When a TiN(001) coating on ZrSiO4(100) (zircon type) is calculated with r2SCAN+rVV10 (remark: this method failed a lab check: a work of adhesion's change between two substrates), the work of separation is 0.76 J/m², the work of adhesion (at most twice the metal's surface energy) is 0.76 J/m² and the contact angle is 125 degrees. When the Sc2C(01-11)/BaS3(100) interface is calculated with r2SCAN+rVV10 (remark: this method failed a lab check: work of separation), the work of separation is 2.99 J/m².